According to PBEsol+SOC, the (100) surface plane of intermetallic RuCo4Ni2 (space group I4mm) (film 3.8 angstroms in thickness) has a workfunction of 4.53 eV.

At the DFT (PBEsol) level, FrAgS (francium silver sulfide) (space group Cmcm) shows a calculated E_g of 1.62 eV.

According to DFT (PBEsol), a neutral missing scandium atom in intermetallic Sc2IrCu (space group P4/mmm) (periodic cell with 32 atoms) has a mean density of states in a window of roughly ±0.4 eV centred on E_F of 0.576 states/eV per atom.

At the PBEsol+DMFT level, a silicon-on-arsenic substitution in HfCo4As2 (hafnium cobalt arsenide) (space group P42/mnm) (1/8 substitution) shows a largest persistent d-electron local moment in the paramagnet of 0.402 Bohr magnetons and an instantaneous d-shell moment (maximum over sites) of 1.468 Bohr magnetons.

At the PET-OMat-S (machine-learned potential) level, the (11-20) surface plane of Ti2InN (titanium indium nitride) (space group R-3m) (film 7.7 angstroms in thickness) shows a γ_surf of 1.72 J m⁻².

At the hybrid DFT (HSE06) level, the (001) surface of Sr2Ga2Ge (space group C2/m) (10.5 Å film) shows a calculated E_g of 0.00 eV.

According to hybrid DFT (HSE06), Ta substituting for Hf in BaHfN2 (space group P4/nmm) (1 in 8) (remark: doubtful: it includes the strain energy of another functional's geometry) has a substitution energy of 1.69 eV.

According to rSCAN, a zinc-on-aluminum substitution (site 4 of 6) in Al3AsSb2 (space group Pm) (1/12 substitution) (remark: doubtful: it includes the strain energy of another functional's geometry) has a substitution energy of 0.84 eV.